Calculated properties

1. Mo(cyclo[C(CHCH3)CHCHCHCHCH])(PhEt) adsorbed on Mo(111), PhEt: ethylbenzene: rev-vdW-DF2 nearest-neighbour distance from adsorbate Mo to surface Mo 2.57 Å, shortest C-Mo distance (adsorbate C, surface Mo) 2.19 Å, shortest H-Mo distance (adsorbate H, surface Mo) 2.07 Å, longest C-C bond length in the adsorbate 1.53 Å, r$_{max}$(Mo–C), adsorbate-internal bonds 2.52 Å